Simulation summary

| compound | functional | remark | activation energy E_a (reference: reactants adsorbed separately) [eV] |
|---|---|---|---|
| CH₃C(O)CCHC(CCH)CH(CH)CH₂* + O* → CH₃C(O)CCHC(CCH)CH(C)CH₂* + OH* step on the (101̄5) surface of Ru | optB88-vdW//rev-vdW-DF2 | the same calculation in rev-vdW-DF2 missed its lab check | 1.51 |